## rock salt hafnium nitride, +5.4% shear, axes [001] and [110]
r²SCAN results
lowest optical phonon at the zone centre (negative if imaginary): 486.9 cm⁻¹

## Al3 B1 P3 Sb1 (space group Pmm2, No. 25)
GGA-PBEsol results
lowest optical phonon at the zone centre (negative if imaginary): 54.40 cm⁻¹

## scandium niobate (space group F-43m, No. 216), fixed AlNbO4 cell
HSE results
lowest optical phonon at the zone centre (negative if imaginary): -268.7 cm⁻¹

## Ag1 Cu1 Se4 Si1 Zn1 (space group I-4, No. 82), (100) in-plane biaxial strain of -1%
PET-MAD-S 1.6 (machine-learned potential) results
lowest optical phonon at the zone centre (negative if imaginary): 44.42 cm⁻¹

## ZnGa2SnAs4 (zinc gallium tin arsenide) (space group I-42m, No. 121)
PET-MAD-S 1.6 (machine-learned potential) results
lowest optical phonon at the zone centre (negative if imaginary): 76.84 cm⁻¹
mean lattice thermal conductivity at 300 K: 21.39 W/(m K)
lattice thermal conductivity across the c axis at 300 K: 21.72 W/(m K)
lattice thermal conductivity along the c axis at 300 K: 20.73 W/(m K)
mean lattice thermal conductivity at 300 K with a single isotope of each element: 22.04 W/(m K)

## Cs5AgBr4 (cesium silver bromide) (space group I4/mmm, No. 139)
r²SCAN results
lowest optical phonon at the zone centre (negative if imaginary): 13.52 cm⁻¹
mean electronic relative permittivity: 2.891
long-wavelength refractive index (mean over directions): 1.700

## Hg-Rh-Ni-In compound HgRhNiIn (space group F-43m, No. 216)
HSE results
lowest optical phonon at the zone centre (negative if imaginary): 115.7 cm⁻¹

## La3AlO (lanthanum aluminum oxide) (space group Pm-3m, No. 221), +3.38% shear, axes [110] and [001]
HSE results
lowest optical phonon at the zone centre (negative if imaginary): 94.74 cm⁻¹

## BaPt4Mg (space group F-43m)
HSE results
lowest optical phonon at the zone centre (negative if imaginary): 71.82 cm⁻¹

## CaGaAlS4 (calcium gallium aluminum sulfide) (space group Cmcm, No. 63)
r²SCAN results
lowest optical phonon at the zone centre (negative if imaginary): 57.04 cm⁻¹
mean lattice thermal conductivity at 300 K: 8.332 W/(m K)
mean lattice thermal conductivity at 300 K with a single isotope of each element: 8.401 W/(m K)

## KNbO3 (space group Amm2)
GGA-PBEsol results
lowest optical phonon at the zone centre (negative if imaginary): -49.67 cm⁻¹
mean electronic relative permittivity: 5.551
long-wavelength refractive index (mean over directions): 2.356
experiment: electronic permittivity = 4.5 (single crystal, at 1060 nm, square of refractive index at 1.06 um), refractive index = 2.33 (at 633 nm)

## Nb-Mn-Cd compound NbMn4Cd (space group F-43m, No. 216), fixed NbMn4In cell
MACE-MPA-0 (machine-learned potential) results
lowest optical phonon at the zone centre (negative if imaginary): 62.82 cm⁻¹